Simulation summary

Sr2Zn3InGe4 (P-4m2), Si substituting for Ge (site 3 of 3), 25% Si | DFT (r2SCAN) | length of lattice vector a: 4.481 Å | lattice parameter c: 10.61 Å | mean dopant–neighbour distance over the 5 closest atoms: 2.633 Å | relative change in volume per atom: -1.249 %
MoWCoNi4Cu (I4mm) | DFT (PBEsol) | ΔEf: 0.2 eV atom⁻¹
PtPbAsO6 (P312), neutral lithium interstitial defect (Li(i)), 27-site supercell | hybrid DFT (HSE06) | near-Fermi-level density of states (DOS, window half-width ≈ 0.4 eV): 0.202 states/eV per atom
BaMgAg2In (I-4m2), (100) surface, 4.5 Å film | HISS (remark: doubtful) | near-Fermi-level density of states (DOS, window half-width ≈ 0.2 eV): 0.343 states/eV per atom
NbNiSn (F-43m) | hybrid DFT (HSE06) | near-Fermi-level density of states (DOS, window half-width ≈ 0.2 eV): 0.728 states/eV per atom | mean magnitude of the group velocity on the Fermi surface: 3.601 10⁵ m/s
Sn3Si4C3 (P1), neutral carbon vacancy (V(C)) (site 3 of 3), 30 atoms per supercell, pure elements as reference | SCAN+rVV10 (remark: doubtful: it includes the strain energy of another functional's geometry) | defect formation energy: -2.2 eV
(110) TiMnRhGe surface (F-43m), 6.3 Å slab | BEEF-vdW (remark: doubtful: it includes the strain energy of another functional's geometry) | specific surface energy: 1.8 J/m^2
WSnS2Se2 (Cm), nanosheet, 3-layer slab | HISS | near-Fermi-level density of states (DOS, window half-width ≈ 0.2 eV): 0.246 states/eV per atom
TlCrC2O6 (R-3), neutral O vacancy, 30-atom cell, from the pure elements | r2SCAN+rVV10 | defect formation energy: 4.6 eV
Na2CrF4 (P21/c), (010) surface, 18.7 Å film | SCAN+rVV10 | calculated bandgap: 1.6 eV
CrGa4 (Im-3m), neutral gallium vacancy (V(Ga)), 25-site supercell | DFT (PBEsol) | near-Fermi-level density of states (DOS, window half-width ≈ 0.4 eV): 0.480 states/eV per atom
beta-Y2Si2O7 (C2/m), Mo substituting for Y, 1 in 6 | DFT (PBEsol) | net spin magnetisation per cell: 3 μ_B
La6ZnIn (I4/mmm) | DFT (PBEsol) | lowest optical phonon frequency at Γ (imaginary shown as negative): 48.07 cm^-1
Y7Co2Te2 (Imm2), Se substituting for Te (8-fold site), 1 in 6 | vdW-DF3-opt2 (remark: doubtful: it includes the strain energy of another functional's geometry) | substitution energy: -0.7 eV
AlN (P42/mnm), (110) surface, 16.8 Å film | DFT-LDA | IP: 5.9 eV [measured: AlN (P63mc): ionisation energy = 9.5 eV (air-exposed epitaxial film, unchanged after sputter and anneal, synchrotron ARUPS)]
A15 trichromium silicide, arsenic-for-chromium substitution (As(Cr)), site fraction 1/24 | revTPSS (remark: doubtful: it includes the strain energy of another functional's geometry) | substitution energy: 2.2 eV
CaSb2F12 (P-1) | DFT-LDA | volume: 13 Å³/atom
In2Al5P4Sb3 (Cm) | mBEEF | calculated widest gap in the density of states around EF: 0.915 eV | calculated HOMO-LUMO energy gap ΔEHL: 0.915 eV
ordered In0.5GaAl0.5PN (P2) | DFT (PBEsol) | volume: 16 Å³/atom
Pd6Ge2Sb (P-62m), (10-10) surface, 12.3 Å film | PET-OMat-S (machine-learned potential) | specific surface energy: 1.2 J/m^2
HfIrCoAl (F-43m) | PET-OMat-S (machine-learned potential) | lowest optical phonon frequency at Γ (imaginary shown as negative): 158.1 cm^-1
Ba2HfS2Se2 (I4/mmm) | PET-OMat-S (machine-learned potential) | volume: 29 Å³/atom
ScHfRhZn (P4mm) | PET-OMat-S (machine-learned potential) | volume: 18 Å³/atom
(110) Mg3Au2In surface (Pmc21), 7.9 Å slab | TM (remark: doubtful: it includes the strain energy of another functional's geometry) | specific surface energy: 1.2 J/m^2
(100) ordered Hf0.8Ti0.2C surface (I4/m), 3.6 Å slab | PBEsol+DMFT | maximum long-time d-shell magnetic moment in the paramagnetic phase: 0.315 μ_B | largest instantaneous d-electron local moment: 1.474 μ_B | effective mass enhancement: 1.149
Li6CoO4 (P42/nmc), sulfur-for-oxygen substitution (S(O)), site fraction 1/16 | DD-RSH-CAM | calculated widest gap in the density of states around EF: 6.013 eV | calculated HOMO-LUMO energy gap ΔEHL: 6.013 eV | net spin magnetisation per cell: 12 μ_B | maximum spin magnetic moment on a single atom: 2.723 μ_B
SrRhCoO6 (P312), neutral interstitial cobalt (Co(i)), 27-site supercell | TM | net spin magnetisation per cell: 3.114 μ_B | maximum spin magnetic moment on a single atom: 0.390 μ_B
(010) Au2GaSn2 surface (Cmc21), 6.5 Å slab | hybrid DFT (HSE06) (remark: doubtful: the k-mesh, or the interpolation on it, may be too coarse) | work function: 4.1 eV
ordered In0.75Ga0.25Se0.5S0.5 (Cm) | PET-MAD-S 1.6+D3(BJ) (machine-learned potential) | bulk modulus B0: 27 GPa
Hf6N2O (P-31m), selenium-for-nitrogen substitution (Se(N)), site fraction 1/6 | PET-OMat-S (machine-learned potential) | substitution energy: 3.6 eV
(100) ScMn2Al5 surface (I4/mmm), 3.9 Å slab | DFT (r2SCAN) (remark: doubtful) | near-Fermi-level density of states (DOS, window half-width ≈ 0.2 eV): 0.547 states/eV per atom
Ti2Co3Al (Cmmm), (100) surface, 4.1 Å film | DFT (r2SCAN) (remark: doubtful) | mean nearest-neighbour distance: 2.431 Å | film thickness t from the outermost nuclear positions: 2.135 Å | shortest interatomic distance: 2.422 Å